Computed values

| formula | symmetry | theory | linear pressure coefficient of Eg [meV/GPa] | calculated derivative of the band gap with respect to ln V [eV] | calculated V(∂Eg^dir/∂V) [eV] | bulk modulus [GPa] |
|---|---|---|---|---|---|---|
| AgTiF5 | C2/c | r2SCAN | -50.8 | 0.92 | 0.92 | 18.1 |